| crystal | case | theory | remark | result |
|---|---|---|---|---|
| gas-phase reaction ZrCp(OtBu)3 → ZrCp(OtBu)2 + OtBu | - | a collision-limit estimate on ωB97M(2)//PBE0-D3(BJ) | not checked against measurements | log10 of an upper bound on the high-pressure rate constant in s⁻¹ (200 °C) -30.4; log10 of an upper bound on the high-pressure rate constant in s⁻¹ (300 °C) -21.5; log10 of an upper bound on the high-pressure rate constant in s⁻¹ (400 °C) -15.3 |
| one W atom on free-standing graphene with a V1 defect (single C vacancy) | - | rev-vdW-DF2 on r²SCAN+rVV10 geometries | the same calculation in r2SCAN+rVV10 missed its lab check | binding energy (at its deepest site, against the free atom, positive if bound) 8.82 eV; energy relative to the free atom (at the transition state for passing through) -4.67 eV; energy relative to an adatom on the pristine sheet (at its deepest site) -8.14 eV; energy relative to an adatom on the pristine sheet (at the transition state for passing through) -4.00 eV |
| clean Si(111)-2×2 with adatoms | band of the Si-B stretch of BH3 bonded to Si (mixed with the motion of the slab's own bonds; one mode per cell) at the reacting site after the step B2H6(g) → BH3* + BH3(g) (at an adatom and the nearest rest atom (bare Si and bare Si)), 1.5 nm² cell | rev-vdW-DF2 | the product may have lower forms | mean length of the stretching bonds 2.025 Å |
| polar orthorhombic (Pca21) HfO2 with B on 6.25% of the cation sites and compensating vacancies on 1.56% of the O sites | stress-free, one quasi-random Hf30B2O63 cell, uniform polarization reversal with the polar and spacer layers swapping roles | r²SCAN+rVV10 | the band's highest image may be no saddle; another path to the same state is lower | volume per cation site (at the transition state) 35.43 Å³; calculated band gap (at the transition state) 4.62 eV |